ZrReS2Te2 (space group P-6m2), at a pressure of 2 GPa by r2SCAN+D3(BJ) → length of lattice vector a 3.364 angstrom, length of lattice vector c 13.34 angstrom, density ρ 7.578 g/cc, avg. NN distance r_NN 2.661 angstrom, min. S–1NN distance 2.403 angstrom, d_max from S to its first coordination shell 2.403 angstrom